CrV2MoN4 (P3m1), (11-20) surface, 5.5 Å film / GGA-PBEsol / net magnetization: 0.15 μB/atom
W3MoC4, (100) film, about 7 Å thick ({11-20} on the underlying hexagonal axes), with Cr for the outermost Mo / LDA / net magnetization: 0.00 μB/atom
YPtAg, (010)-oriented film, thickness: approx. 14 Å, indexing: ordered cell, substitution: Nd for outermost Y / GGA-PBEsol / net magnetization: 0.40 μB/atom
ScHfCuGa (F-43m) / rMS-RPBEl / net magnetization: 0.00 μB/atom
Mn2CoS5O (Cm) / rVV10 / net magnetization: 0.59 μB/atom
PtPdNi6 (Pmm2) / r²SCAN / net magnetization: 0.67 μB/atom
V2SnO6 (P-31m), (11-20) surface plane, t_film = 4.9 Å / GGA-PBEsol / net magnetization: 0.00 μB/atom
LiCrSe2 (R-3m), (11-20) surface plane, t_film = 14.6 Å / GGA-PBEsol / net magnetization: 0.75 μB/atom
Co4Pt5Zn (P4/mmm) / HSE06 (remark: doubtful: the cells may be in different spin or electronic states, so their differences needn't come from the stated change) / net magnetization: 1.02 μB/atom
CrRh2Te4 (C2/m), (001) surface, 5.9 Å film / LDA / net magnetization: 0.33 μB/atom
Ti4CoZn3 (P4/mmm), (110) surface plane, t_film = 10.7 Å / GGA-PBEsol / net magnetization: 0.22 μB/atom
Fe2Pd8Sb (C2/m), (100) surface plane, t_film = 20.0 Å / HSE06 / net magnetization: 0.75 μB/atom